formula & case & functional & remark & quadrupole coupling C_Q of ¹⁷O [MHz] \\
\hline
a-InGaZnO₄ & O atom (bonded to 1 In, 1 Ga and 2 Zn; 2.98 Å from the defect) at an O vacancy holding one H (charge +1; as H on metal; the missing O was bonded to 1 In and 3 Zn; nearest metals Zn at 1.8 Å, Zn at 2.0 Å, In at 2.2 Å, Zn at 2.6 Å and Ga at 3.3 Å) & LAK on r2SCAN geometries & such values missed their lab check; a learned potential made the glass & 3.28 \\